r²SCAN+U+rVV10 run on CoTc2O8 in P-3m1 finished: net magnetic moment of the monolayer = 3 μB per formula unit, vertical distance between the top and bottom atoms of a layer = 6.82 Å, monolayer strain on release from the crystal = 0.0 %, interlayer d-spacing of the bulk = 5.86 Å, shortest interatomic distance between layers = 3.14 Å
r²SCAN+rVV10 run on Ni(ClO4)2 in R-3 finished: net magnetic moment of the monolayer = 2 μB per formula unit, vertical distance between the top and bottom atoms of a layer = 6.29 Å, monolayer strain on release from the crystal = -0.7 %, interlayer d-spacing of the bulk = 7.00 Å, shortest interatomic distance between layers = 2.83 Å
r²SCAN+U+rVV10 run on CoBr2 in P-3m1 finished: net magnetic moment of the monolayer = 3 μB per formula unit, vertical distance between the top and bottom atoms of a layer = 2.88 Å, monolayer strain on release from the crystal = 0.0 %, interlayer d-spacing of the bulk = 6.10 Å, shortest interatomic distance between layers = 3.88 Å
r²SCAN+rVV10 run on Ti2PdBi in P-3m1 finished: net magnetic moment of the monolayer = 2.08 μB per formula unit, vertical distance between the top and bottom atoms of a layer = 7.03 Å, monolayer strain on release from the crystal = -0.9 %, interlayer d-spacing of the bulk = 9.67 Å, shortest interatomic distance between layers = 3.84 Å
r²SCAN+U+rVV10 run on NiMn2O6 in C2/m finished: net magnetic moment of the monolayer = 6 μB per formula unit, vertical distance between the top and bottom atoms of a layer = 1.90 Å, monolayer strain on release from the crystal = -0.2 %, interlayer d-spacing of the bulk = 4.40 Å, shortest interatomic distance between layers = 2.97 Å
r²SCAN+U+rVV10 run on FeCl2 in C2/m finished: net magnetic moment of the monolayer = 4 μB per formula unit, vertical distance between the top and bottom atoms of a layer = 2.77 Å, monolayer strain on release from the crystal = 0.0 %, interlayer d-spacing of the bulk = 5.81 Å, shortest interatomic distance between layers = 3.68 Å
r²SCAN+rVV10 run on MnTiTe4 in P2/m finished: net magnetic moment of the monolayer = 3.32 μB per formula unit, vertical distance between the top and bottom atoms of a layer = 3.37 Å, interlayer d-spacing of the bulk = 6.68 Å, shortest interatomic distance between layers = 3.98 Å
r²SCAN+rVV10 run on BaSrIr in P21/m finished: net magnetic moment of the monolayer = 0.39 μB per formula unit, vertical distance between the top and bottom atoms of a layer = 5.50 Å, interlayer d-spacing of the bulk = 8.77 Å, shortest interatomic distance between layers = 4.62 Å
r²SCAN+rVV10 run on Mn3RhTe8 in R-3m finished: net magnetic moment of the monolayer = 8.81 μB per formula unit, vertical distance between the top and bottom atoms of a layer = 3.14 Å, monolayer strain on release from the crystal = -1.8 %, interlayer d-spacing of the bulk = 6.26 Å, shortest interatomic distance between layers = 3.89 Å
r²SCAN+rVV10 run on Mn2IrTe6 in P-31m finished: net magnetic moment of the monolayer = 5.66 μB per formula unit, vertical distance between the top and bottom atoms of a layer = 3.10 Å, monolayer strain on release from the crystal = -4.8 %, interlayer d-spacing of the bulk = 5.69 Å, shortest interatomic distance between layers = 3.63 Å
r²SCAN+rVV10 run on VOSe in P3m1 finished: net magnetic moment of the monolayer = 1.16 μB per formula unit, vertical distance between the top and bottom atoms of a layer = 2.48 Å, monolayer strain on release from the crystal = -0.2 %, interlayer d-spacing of the bulk = 5.47 Å, shortest interatomic distance between layers = 3.50 Å
r²SCAN+rVV10 run on AgVP2Se6 in P1 finished: net magnetic moment of the monolayer = 2 μB per formula unit, vertical distance between the top and bottom atoms of a layer = 3.52 Å, monolayer strain on release from the crystal = 0.0 %, interlayer d-spacing of the bulk = 6.72 Å, shortest interatomic distance between layers = 3.80 Å
r²SCAN+rVV10 run on Ba8Pt3Cu in R-3m finished: net magnetic moment of the monolayer = 1.06 μB per formula unit, vertical distance between the top and bottom atoms of a layer = 3.31 Å, monolayer strain on release from the crystal = 0.3 %, interlayer d-spacing of the bulk = 7.46 Å, shortest interatomic distance between layers = 4.82 Å
r²SCAN+rVV10 run on Ba4NS in C2/m finished: net magnetic moment of the monolayer = 1.69 μB per formula unit, vertical distance between the top and bottom atoms of a layer = 3.30 Å, interlayer d-spacing of the bulk = 7.54 Å, shortest interatomic distance between layers = 4.35 Å
r²SCAN+rVV10 run on CrPSe2S2 in C2/m finished: net magnetic moment of the monolayer = 3 μB per formula unit, vertical distance between the top and bottom atoms of a layer = 4.01 Å, interlayer d-spacing of the bulk = 6.44 Å, shortest interatomic distance between layers = 3.65 Å
r²SCAN+rVV10 run on PuIBrF in R3m finished: net magnetic moment of the monolayer = 5 μB per formula unit, vertical distance between the top and bottom atoms of a layer = 4.12 Å, monolayer strain on release from the crystal = 0.0 %, interlayer d-spacing of the bulk = 7.38 Å, shortest interatomic distance between layers = 4.05 Å
r²SCAN+rVV10 run on PuICl in P3m1 finished: net magnetic moment of the monolayer = 6 μB per formula unit, vertical distance between the top and bottom atoms of a layer = 3.65 Å, monolayer strain on release from the crystal = -0.5 %, interlayer d-spacing of the bulk = 6.71 Å, shortest interatomic distance between layers = 3.91 Å
r²SCAN+rVV10 run on C10H10CoN4O4 in P21/c finished: net magnetic moment of the monolayer = 3 μB per formula unit, vertical distance between the top and bottom atoms of a layer = 6.72 Å, interlayer d-spacing of the bulk = 6.58 Å, shortest interatomic distance between layers = 2.06 Å
r²SCAN+rVV10 run on TiV3Se8 in R-3m finished: net magnetic moment of the monolayer = 3.59 μB per formula unit, vertical distance between the top and bottom atoms of a layer = 3.11 Å, monolayer strain on release from the crystal = 0.0 %, interlayer d-spacing of the bulk = 6.32 Å, shortest interatomic distance between layers = 3.76 Å
r²SCAN+rVV10 run on LaBr2 in P63/mmc finished: net magnetic moment of the monolayer = 1 μB per formula unit, vertical distance between the top and bottom atoms of a layer = 3.86 Å, monolayer strain on release from the crystal = 0.0 %, interlayer d-spacing of the bulk = 6.93 Å, shortest interatomic distance between layers = 3.88 Å
r²SCAN+rVV10 run on Co2MnTe6 in C2/m finished: net magnetic moment of the monolayer = 2.82 μB per formula unit, vertical distance between the top and bottom atoms of a layer = 3.20 Å, interlayer d-spacing of the bulk = 6.12 Å, shortest interatomic distance between layers = 3.80 Å
r²SCAN+U+rVV10 run on MnCr2O8 in P-3 finished: net magnetic moment of the monolayer = 3 μB per formula unit, vertical distance between the top and bottom atoms of a layer = 6.39 Å, monolayer strain on release from the crystal = -0.7 %, interlayer d-spacing of the bulk = 6.62 Å, shortest interatomic distance between layers = 2.88 Å
r²SCAN+rVV10 run on C20H12CuN2O4 in C2/c finished: net magnetic moment of the monolayer = 1 μB per formula unit, vertical distance between the top and bottom atoms of a layer = 10.21 Å, interlayer d-spacing of the bulk = 5.69 Å, shortest interatomic distance between layers = 2.11 Å
r²SCAN+U+rVV10 run on NiPt2F11 in Ibam finished: net magnetic moment of the monolayer = 3 μB per formula unit, vertical distance between the top and bottom atoms of a layer = 4.11 Å, interlayer d-spacing of the bulk = 4.43 Å, shortest interatomic distance between layers = 2.25 Å